Simulation summary

compound	space group	case	method	workfunction [eV]
niobium tungsten sulfide (NbW2S6)	Cm	free-standing 2D crystal, 1 layer	PBE+D3(BJ)	5.76